Calculated properties

orthorhombic Ge1 Si5 (Pmn2₁, No. 31), (010) surface, 11.6 Å thick hydrogen-passivated film by HSEsol => theoretical band gap 1.50 eV
Sr3P2 (P-3m1), (10-10) surface, 13.2 Å film by HISS+SOC => theoretical band gap 0.54 eV
Nb7Ru (I4/mmm), (100) surface, 11.4 Å film by HSE12s => theoretical band gap 0.00 eV
tetragonal Ca₅ZnIn₄ intermetallic (P4/mmm, No. 123), (110) surface, film thickness 10.7 Å by LDA => theoretical band gap 0.00 eV